First-principles data

F_N in Re2N in P63/mmc, #194 (site fraction 1/8) was studied in PBEsol, where its a-axis lattice constant equals 2.829 Å, its c-axis lattice parameter equals 10.01 Å, its average distance from the dopant site to its 6 nearest neighbors equals 2.323 Å and its relative variation of the volume per atom equals 1.934 %.
A neutral Li interstitial in Ga5AlAs6 in Pm (24-atom cell, from the pure elements) was studied in r2SCAN (remark: doubtful), where its ΔEf equals 0.42 eV.